First-principles data

| compound | symmetry | functional | density of states within about 0.2 eV of the Fermi energy [states/eV per atom] | mean carrier speed at the Fermi energy [10⁵ m/s] |
|---|---|---|---|---|
| TaCu2 | I4/mmm | rev-vdW-DF2 | 0.790 | 5.418 |